Ti2Se3 [R-3c], (10-11) surface, 10.3 Å film by r2SCAN → electron affinity 5.0 eV
Co₂ZrAs₂ [P4/nmm] by r2SCAN (remark: doubtful: it includes the strain energy of another functional's geometry) → formation energy -0.5 eV per atom
K4MgCdSn2 [P-6m2], (11-20) surface, 7.8 Å film by PBEsol → surface energy 0.4 J/m²
Hf2TaSe4Te2 [C2/m], sheet, 2 layers by LDA → density of states within about 0.2 eV of the Fermi level 0.406 states/eV per atom